DFT results

1. dissociation of adsorbed CH2C(O)CHC(CH2)O into adsorbed CH2C(O)CHC(CH)O and H on Ir(100): harmonic transition-state theory on RPBE//rev-vdW-DF2 log10 of the forward rate constant in s⁻¹ at 200 °C 8.0, log10 of the forward rate constant in s⁻¹ at 300 °C 8.9, log10 of the forward rate constant in s⁻¹ at 400 °C 9.5, log10 of the reverse rate constant in s⁻¹ at 300 °C, per site at unit coverages 6.9
2. the reaction RhCp(CO)* → Rh(Cp)* + CO* on Rh(111): harmonic transition-state theory on rev-vdW-DF2 (remark: this method missed its lab check on barriers; an adsorbate's ring lies on the surface, and has nearly left its metal) log10 of the forward rate constant in s⁻¹ at 200 °C 10.4, log10 of the forward rate constant in s⁻¹ at 300 °C 11.0, log10 of the forward rate constant in s⁻¹ at 400 °C 11.4